DFT results

When B₆NP₅ in No. 156 is calculated with r2SCAN meta-GGA, the density is 3.005 g/cc, the mean nearest-neighbour distance is 1.865 angstrom, the unit-cell edge length a is 3.127 angstrom, the length of lattice vector c is 15.25 angstrom and the mean first-shell distance ⟨R⟩ for the B site is 1.909 angstrom.
We ran r2SCAN meta-GGA on Sc4SnO2Se in P-6m2 and found that its density is 5.308 g/cc, its mean nearest-neighbour distance is 2.414 angstrom, its unit-cell edge length a is 3.373 angstrom, its length of lattice vector c is 13.01 angstrom and its mean distance d_avg of the 6 nearest atoms from the O site is 2.266 angstrom.
When NaSrSCl in R3m is calculated with r2SCAN meta-GGA, the density is 2.833 g/cc, the mean nearest-neighbour distance is 2.910 angstrom, the unit-cell edge length a is 4.249 angstrom, the length of lattice vector c is 20.03 angstrom and the mean distance d_avg of the 6 nearest atoms from the Na site is 2.974 angstrom.
When MgS2 in Pa-3 (+2% biaxial strain in the (001) plane) is calculated with r2SCAN meta-GGA, the density is 2.522 g/cc, the mean nearest-neighbour distance is 2.252 angstrom, the shortest center-to-vertex distance in the Mg coordination polyhedron is 2.572 angstrom, the maximum distance from Mg to its first-shell neighbors is 2.639 angstrom and the out-of-plane strain normal to (001) is -1.151 %.